{"compound": "gaseous CdS", "system": "name: cadmium monosulfide", "method": "binary-encounter-Bethe (BEB) theory on G0W0 levels//ωB97X-D3(BJ)", "remark": "not checked against measurements", "electron energy at which the ionization cross section peaks [eV]": 58}
{"compound": "NiSi", "space_group": "Pnma", "system": "iodine interstitial migration, I on a Si site with the Si atom pushed out at rest, highest saddle for 3D diffusion, I coordinated by 2 Ni and 5 Si, host Ni and Si displaced from lattice sites", "method": "r2SCAN", "net Bader charge of iodine [e]": -0.34, "I Bader volume [Å^3]": 22.6}
{"compound": "the aqueous cleavage of the Ge-O bond of Ge(OGeH3)2(OH)-OGeH3 (a cluster model of GeO2) by acid hydrolysis with H3O⁺", "system": "3 further explicit waters, etchant at 1 mol/L, an alternative to the lowest path found, associative path", "method": "ωB97M-V/SMD//B3LYP-D4", "remark": "this method missed its lab check; probably too high, as the hydronium must stay beside the bond", "effective activation Gibbs energy at 25 °C (maximum rise above the lowest preceding minimum, reactants included) [kJ/mol]": 49.1}
{"compound": "bare m-HfO₂(001) with adsorbed Si₂H₆", "system": "adsorbed without dissociation, 0.95/nm²", "method": "r2SCAN+rVV10", "remark": "the surface is metastable, as it has a lower form; at best metastable, as a reacted form is lower in r2SCAN+rVV10; a bond of the surface opens", "vacuum level shift upon adsorption [eV]": -0.30}
{"compound": "near-interface V_O–F defect in the a-Al₂O₃/β-Ga₂O₃(2̄01) stack", "system": "at a depth of 0.7 Å in amorphous Al₂O₃ from interface 2", "method": "r2SCAN", "remark": "one site in one model; shallow levels aren't counted", "stable charge across the gap of β-Ga2O3 [e]": 1}
{"compound": "Si₃N₄(101̄0) (β phase, NH₂: 4.5 nm⁻², NH: 4.5 nm⁻²)", "system": "Hf atom (bonded to 4 N, and to 2 N of the surface) of intact adsorbed Hf(NMe2)4, adsorption density 0.76 nm⁻²", "method": "r2SCAN ΔSCF on r2SCAN+rVV10 geometries", "remark": "its lab check passed, but had no case like this; its calibration, in a metal, may not carry over; less sure for a transition metal in a compound", "binding energy Eb of the hafnium 4f7/2 level with respect to the vacuum level of the surface without adsorbates (calibrated to one measured line) [eV]": 18.66}
{"compound": "C", "space_group": "Fd3̄m", "system": "silicon–hydrogen complex (Si_C–Hᵢ), overall spin moment 1 μB when the defect charge is 0, 0 μB when it is -1, metastable arrangement when it is -1", "method": "HISS", "remark": "the pair isn't bound at some charges; such values missed their lab check", "emission linewidth at 0 K for electron capture by the 0 charge state [eV]": 0.33, "FWHM at 0 K of the luminescence from hole capture by a centre of charge -1 [eV]": 0.31}
{"compound": "GaN, layered hexagonal, buckling suppressed by constraint, cation-site dopants Be (25%) and Ge (25%)", "system": "zero external stress, random alloy modelled by one Ga₂₄Be₁₂Ge₁₂N₄₈ SQS", "method": "PBEsol", "remark": "not checked against measurements", "ΔE relative to wurtzite [meV per formula unit]": 438.4}
{"compound": "amorphous GeSe", "system": "reaction Ge-Ge + HCl → Ge-Cl + H-Ge of one molecule with one Ge-Ge bond, at one 2.5 Å bond picked as typical, with the attacked Ge bonded to 3 Se and 1 Ge, and the leaving Ge to 4 Ge at angles of 82°, 107° and 112° to the bond", "method": "r2SCAN on r2SCAN+rVV10 geometries", "remark": "barely checked against measurements; a learned potential made the glass; other bonds change too; probably about 0.2 eV too low, to judge by coupled cluster on molecules", "E(TS) − E(free molecule) − E(empty glass) [eV]": 1.92, "activation energy relative to the molecule's lowest-energy state next to the bond [eV]": 1.10}
{"compound": "surface reaction CHCHCCHCHCHCC_ads → CHCHCCCHCHCC_ads + H_ads on single-crystal Rh(100)", "method": "harmonic transition-state theory on optB88-vdW//rev-vdW-DF2", "remark": "the same calculation in rev-vdW-DF2 missed its lab check on barriers; a much lower path may exist", "log10(kf/s⁻¹) at 200 °C": 2.9, "log10(kf/s⁻¹) at 300 °C": 4.9, "log10(kf/s⁻¹) at 400 °C": 6.3, "300 °C reverse rate constant per site at unit coverages, log10(k/s⁻¹)": 4.8}
{"compound": "hydroxylated (001) face of anatase-phase TiO₂ bearing 4.7 terminal OH groups per square nanometer", "system": "F atom (bonded to Ti of the surface; one of 2 alike) of reacted NF3 (split into NO (with O from the slab, with no bond to the surface) and 3 × F (on Ti)), adsorption density 0.78 nm⁻²", "method": "r2SCAN+rVV10", "remark": "the real surface's full reconstruction is left out; other products may be lower", "F–Ti bond length to the surface [Å]": 1.87, "vertical distance above the highest heavy atom of the adsorbate-free surface [Å]": 0.3}
{"compound": "CO on the Al/Ir-terminated (110) surface of IrAl at an initial Al(CH₃) coverage of 6.8 nm⁻²", "system": "in-plane cell area 1.02 nm²", "method": "RPBE//rev-vdW-DF2", "remark": "the same calculation in rev-vdW-DF2 missed its lab check on clean surfaces", "surface binding energy of the adsorbate, Eb (negative if bound) [eV]": 0.05, "ΔE_ads relative to the clean surface (positive = weaker adsorption) [eV]": 1.90}
{"compound": "ordered Hf₀.₅Zr₀.₅O₂", "space_group": "Pc", "system": "nitrogen–strontium complex (N_O–Sr_Hf), chemically ordered alloy, most stable configuration at every charge state", "method": "DD-r2SCAN", "remark": "not checked against measurements", "(+/0) CTL above the VBM [eV]": 2.36, "dε(+1/0)/dP, referenced to the VBM [meV/GPa]": 12, "pressure coefficient of the depth of the (+1/0) charge transition level below the conduction band edge [meV/GPa]": 2}
{"compound": "reaction SiH₄* + I* → SiH₃* + HI* on Si-terminated NbSi₂(101̄2) precovered with 5.2 I per nm²", "system": "in-plane cell area 1.53 nm²", "method": "optB88-vdW//rev-vdW-DF2", "remark": "the same calculation in rev-vdW-DF2 missed its lab check on clean surfaces' barriers; the barrier may be too high, as the path starts above the reactants' lowest state; the layer rearranges into a higher form than its reference, and a lower one may exist", "ETS(covered) − ETS(clean), both relative to the gas phase [eV]": 1.28}
{"compound": "InGaZnO₄", "space_group": "P2/m", "system": "tungsten–zinc complex (W_In–Zn_Ga), ordered-cation cell, In site, coordination number 6 (O), d_avg = 2.19 Å, M = 1 μB (q = +1), M = 2 μB (q = 0), metastable at q = +1", "method": "HISS", "remark": "from an extrapolated curve; such barriers missed their lab check, and real ones can be far lower", "classical hole-capture energy barrier from the crossing of the configuration-coordinate curves, initial charge 0 [eV]": 1.60}
{"compound": "gaseous Cr(CO)5(NH3)", "system": "name: amminepentacarbonylchromium", "method": "ωB97M-V//ωB97X-D3(BJ)", "contribution of carbon 2p atomic orbitals to the molecular orbital holding the excess electron in the dissociated anion [%]": 39, "contribution of chromium 3d atomic orbitals to the molecular orbital holding the excess electron in the dissociated anion [%]": 29, "contribution of oxygen 2p atomic orbitals to the molecular orbital holding the excess electron in the dissociated anion [%]": 19, "contribution from outside the free atoms' occupied shells to the added electron's orbital in the fragmented anion [%]": 5, "r_rms of the excess-electron orbital (fragmented anion) [Å]": 2.0}
{"compound": "hydroxylated monoclinic ZrO2(001), with 7.5 bridging OH per nm²", "system": "O atom (in C4H13HfN2O; bonded to H and Hf, and to Zr of the surface) of the adsorbed product of the step O-Hf(NMe2)3* + H2O → O-Hf(NMe2)2(OH)* + HNMe2 (earlier: Hf(NMe2)4 binds at O-H and loses NMe2 as HNMe2), coverage 0.93 per nm²", "method": "HSE06 ΔSCF on r2SCAN+rVV10 geometries", "remark": "its lab check passed, but had no case like this; the product may have lower forms", "binding energy Eb of the oxygen 1s level with respect to the vacuum level of the surface without adsorbates (calibrated to one measured line) [eV]": 536.74, "oxygen 1s core-electron binding energy shift (ΔCEBE) from the same level in the substrate [eV]": 1.69}
{"compound": "nitrogen-containing SiO₂ on the (001) surface of silicon", "system": "Si atom (bonded to 1 O at 1.67 Å, 1 N at 1.71 Å and 2 Si at 2.34 Å; bonded to the added N; 1.2 Å into the Si from the interface) at a regular Si-Si bond with added NH (charge 0; 0.8 Å into the Si from the interface) in a stack", "method": "HSE06 ΔSCF", "remark": "atoms' shifts narrowly missed their lab check; one small model of the interface; the frozen core made Si's shifts 12% too large in test molecules", "Si 2p CLS vs. the average BE inside defect-free Si [eV]": 1.41}
{"compound": "interstitial H near the interface of GeO2 on Ge(111)", "system": "2.2 Å into the amorphous GeO2 from interface 1, bonded to 1 O at charge +1, bonded to 1 O at charge -1, Fermi level at the VBM of Ge, against H2 molecules", "method": "HSE06", "remark": "one site in one model; includes a wider rearrangement of the stack; the H stays a proton, with its electrons on the stack's own atoms; not checked against measurements", "E_form(q = -1) [eV]": 1.01}
{"compound": "bare Cu(100) following fluorine adsorption, 7.9 × 10¹⁴ cm⁻² F added", "system": "reaction HF(g) → F(surface) + 1/2 H2(g), surface area of 1.01 nm² per cell", "method": "RPBE//r2SCAN+rVV10", "remark": "r2SCAN+rVV10 missed its lab check", "coverage-averaged reaction energy, 0 → this coverage [eV]": 0.13}
{"compound": "bare Ge(100) showing the p(2×2) buckled-dimer structure", "system": "reaction Ta(NMe2)5 → Ta(NMe2)4* + NMe2* (dissociative adsorption), A = 1.28 nm² per surface cell", "method": "rev-vdW-DF2//r2SCAN+rVV10", "remark": "not checked against measurements", "adsorption energy before reaction, E(adsorbed) − E(separated) [eV]": -0.99, "reaction energy ΔE, separated reactants → product [eV]": -1.44, "E(product, best site found) − E(separated reactants) [eV]": -1.56}
{"compound": "elementary step (CH₃)₂NNH₂* → N(CH₃)₂* + NH₂* on Ru(0001) at an F precoverage of 11.8 nm⁻²", "system": "in-plane cell area 1.02 nm²", "method": "RPBE//rev-vdW-DF2", "remark": "the barrier may be too high, as the path starts above the reactants' lowest state; any barrier to entering the layer is left out", "saddle-point energy with respect to the gaseous reactant [eV]": 1.57}
{"compound": "GaMe3 adsorbed on α-cristobalite SiO2(101) with 4.9 OCH3 per nm²", "system": "adsorbed without dissociation, 0.61/nm²", "method": "r2SCAN+rVV10", "remark": "at best metastable, as a reacted form is lower in r2SCAN+rVV10", "length of the shortest adsorbate-to-surface Ga-O bond [Å]": 2.24, "maximum change in Ga–C bond length upon adsorption [Å]": 0.021}
{"compound": "amorphous oxide of Ga and Zn in the atomic ratio 5:1", "system": "Ga atom (bonded to 4 O; 3.37 Å from the defect) at an O vacancy holding one H (charge +1; as H on metal; the missing O was bonded to 2 Ga and 1 Zn; nearest metals Ga at 1.8 Å, Ga at 2.2 Å, Zn at 2.4 Å, Ga at 2.9 Å and Ga at 3.1 Å)", "method": "HSE06 on r2SCAN geometries", "remark": "such values missed their lab check; a learned potential made the glass", "⁷¹Ga NMR quadrupolar coupling parameter C_Q [MHz]": -24.2}